r2SCAN-D4//ωB97X-D3(BJ) gives the oxidative addition reaction RhCl(CO)2 + HBr → RhHBrCl(CO)2 in the gas phase (remark: the same calculation in ωB97M-V missed its lab check on transition metals' reaction enthalpies) a reaction enthalpy at 298 K of -53.8 kJ/mol.
r2SCAN+rVV10 gives Hf0.25Zr0.75O2 with the monoclinic P21/c structure, Mg acceptors on 6.25% of the cation sublattice, O-site vacancies (3.12%) providing charge compensation (0 GPa, Zr23Hf7Mg2O62 quasirandom supercell, single configuration) an effective coordination number of Mg of 5.7, a mean bond length of Mg of 2.110 Å, an effective coordination number of Zr of 6.5, a mean bond length of Zr of 2.133 Å, an effective coordination number of Hf of 6.6 and a mean bond length of Hf of 2.122 Å.
r2SCAN+rVV10//rev-vdW-DF2 gives AlH2(Me-amd) adsorbed on Al/Cu-terminated η2-CuAl(001) (axes b < c < a) (Me-amd: N,N'-dimethylacetamidinate) (remark: the same calculation in rev-vdW-DF2 missed its lab check on binding energies) a harmonic free energy of adsorption at 10 Pa (200 °C) of -0.89 eV, a harmonic free energy of adsorption at 10 Pa (300 °C) of -0.54 eV and a harmonic free energy of adsorption at 10 Pa (400 °C) of -0.20 eV.
LAK on r2SCAN geometries gives a Ga atom (bonded to 5 O; 3.56 Å from the defect) at interstitial H (charge +1; as a hydroxyl; nearest metals Ga at 2.5 Å, In at 2.6 Å, Ga at 2.7 Å, Ga at 2.8 Å and In at 3.2 Å) in In-Ga-O in the amorphous phase (In:Ga at. ratio 1:2) (remark: such values missed their lab check; a learned potential made the glass) a quadrupole coupling C_Q of ⁷¹Ga of 14.7 MHz.
HSE06 hybrid DFT gives the complex formed by a C vacancy and an Al substitutional on Si in 4H-carborundum (P63mc) (hexagonal C site plus cubic (k) Si site, M(q = 0) = 1 μ_B, M(q = -1) = 0 μ_B) (remark: the spin is unsure) a mass-weighted displacement ΔQ between the charge states (0/-1) of 1.70 amu^½ Å and a largest displacement of an atom between the charge states (0/-1) of 0.15 Å.
r2SCAN+rVV10 gives a free-standing (100) film of 8 cation layers cut from rock salt (Fm-3m) AlN (2×2 cell, with 3 H2O taken up on each face per 32 Å² cell) (remark: not checked against measurements; it may have no barrier to the lower form; sensitive to the arrangement of H; only metastable) a magnitude of the difference between its faces' vacuum levels of 0.00 eV and a change in ionisation energy from the bare film (from the bulk band edge, mean of both faces) of 0.27 eV.
r2SCAN+rVV10 on r2SCAN geometries gives the recoil ejection of MgF4 from the surface of MgO(100) with each replaced O exchanged for 2 F, 2.8 per nm², starting from the bare surface (kick along the outward normal to the group MgF4 as a whole with ligands that it shared with its neighbours, which has 4 F-Mg bonds to the surface and whose Mg is outermost, 1.41 nm² cell at 0 K) (remark: not checked against measurements) a frozen-atom removal energy (to take neutral MgF4 far away with every atom frozen) of 16.67 eV.
DD-RSH-CAM predicts that a Hf substitutional on Al in ordered AlSb0.75As0.25 (P-43m) (ordered alloy) (remark: this method missed its lab check on levels) has a zero phonon line (hole capture at charge 0) of 1.12 eV, a relaxation energy (hole capture at charge 0) of 0.07 eV, an emission peak if radiative (hole capture at charge 0) of 1.04 eV and an emission width at 300 K (hole capture at charge 0) of 0.14 eV.
r2SCAN meta-GGA predicts that the complex formed by a N vacancy and a P substitutional on N in alpha-gallium mononitride (charge -1, Cs symmetry, atom: the defect's P, with 4 Ga as neighbours) has an on-site force constant (stiffest axis, with all other atoms held) of 20.1 eV/Å², an on-site force constant (middle axis, with all other atoms held) of 18.7 eV/Å² and an on-site force constant (softest axis, with all other atoms held) of 18.2 eV/Å².
harmonic transition-state theory on rev-vdW-DF2 gives the dissociation of Ru(CH3C(CH2)CH3)Cl(CO)3* into RuCl(CO)3* and CH3C(CH2)CH3* on Al/Ru-terminated RuAl(110) (remark: this method missed its lab check on barriers; a ligand is bound by another atom than usual; the barrier may be far too high, as the path may not begin at the reactant's lowest pose) a log10 of the forward rate constant in s⁻¹ (200 °C) of 0.6, a log10 of the forward rate constant in s⁻¹ (300 °C) of 3.1 and a log10 of the forward rate constant in s⁻¹ (400 °C) of 4.9.
DFT (PBEsol) gives one Ni adatom at the A step of Ag(111), the step with a square microfacet (remark: functionals disagree on its spin) an energy at the step's foot relative to the terrace of -0.851 eV.
HSE06 ΔSCF predicts that a Ga atom (bonded to 4 N at 1.93 to 1.96 Å; 2.4 Å from the defect's centre; 3.5 Å into the GaN from the interface at the Ga face (0001) of GaN) at interstitial H (charge +1; 5.0 Å into the GaN from the interface at the Ga face (0001) of GaN) in a stack of fully strained Al0.25Ga0.75N epilayer on GaN(0001) (remark: atoms' shifts narrowly missed their lab check; one small model of the interface; the alloy is an ordered stand-in) has a core-level Ga 2p binding-energy shift (relative to the mean line inside the GaN without the defect) of 0.44 eV.
DD-PBE0 on HSE06 geometries gives the complex formed by substitutional Se and substitutional Al in elemental silicon-I (charge 0, spin 1/2, about C3v symmetry, nucleus: Si with 4 Si at 2.35 to 2.36 Å, 5.81 Å from the atom with the most spin, mean of 6 alike) (remark: probably depends on the cell's size; the isotropic part lacks core polarization) an isotropic ²⁹Si hyperfine coupling a of -18.6 MHz and an axial ²⁹Si hyperfine coupling b (A∥ = a + 2b) of -0.53 MHz.
HSE06 ΔSCF on r2SCAN geometries gives an In atom (with a share of the trapped electrons; neighbours O at 2.11, 2.12 and 2.13 Å; nearest metal Ga at 2.62 Å; 5.15 Å from the defect) at an O vacancy holding one H (charge -1; as H on metal; the missing O was bonded to 3 Ga; nearest metals Ga at 1.8 Å, Ga at 1.8 Å, Ga at 2.6 Å, Ga at 3.4 Å and Ga at 3.5 Å) in In-Ga-O in the amorphous phase (In:Ga at. ratio 1:5) (remark: not checked against measurements; a learned potential made the glass; metals trap two of the electrons, and in HSE06 such forms are almost never as stable as charge +1; includes a lasting rearrangement of the glass; without the cell's charged background, about 0.2 eV higher per unit of positive charge) a core-level In 3d binding-energy shift (relative to its element's mean in the defect-free film) of -0.13 eV.
HSE06 ΔSCF on r2SCAN+rVV10 geometries gives a C atom (in C5H10O2; bonded to 3 H and C; one of 3 alike) of reacted tBuCOOH (turned into C6H13O2 (with CH3 from the slab, on Si)) on amorphous SiO2 with 2.1 OSiMe3 and 2.1 OH per nm² (coverage 0.69 per nm²) (remark: its lab check passed, but had no case like this; one small patch, and a learned potential made the glass; the surface is metastable, as it has a lower form; other products may be lower) a core-level C 1s binding energy (from the vacuum level of the adsorbate-free surface, calibrated to one measured line) of 289.35 eV.
r2SCAN-D4/SMD//B3LYP-D4 predicts that the reaction of Ta(O)(OH)2(NHTa(O)(OH)2) with H3PO4 in water to give Ta(O)(OH)2(OP(O)(OH)2) and Ta(O)(OH)2(NH2) (1 M undissociated species in pure water, implicit solvent only) (remark: checked against only a few measurements) has a Gibbs energy of reaction at 25 °C of -50.8 kJ/mol.